PdNiGeSi [P4mm]
functional: DFT (PBEsol)
enthalpy of formation: -0.41 eV per atom

Li16Nb2N8O [R-3], +1.5% biaxial strain in the (11-20) plane
functional: PET-OMat-S (machine-learned potential)
volume per atom: 10.0 A^3/atom